According to HSE06, a vanadium substitutional on gallium in indium gallium zinc oxide InGaZnO4 (space group P2/m, no. 10) (Ga and Zn ordered in rows, charge +1, spin 1/2, about Cs symmetry, nucleus: V with 5 O at 1.71 to 2.12 Å, part of the defect and with the most spin) (remark: transition-metal guests' couplings missed their lab check; the orbital term is left out, and may be large) has an A(⁵¹V) principal value (smallest in magnitude) of -7.86 MHz, a principal ⁵¹V hyperfine coupling constant of intermediate magnitude of -8.95 MHz, a ⁵¹V HFC tensor eigenvalue with the largest absolute value of -342 MHz and a core-polarization contribution to the isotropic ⁵¹V hyperfine coupling constant of -243 MHz.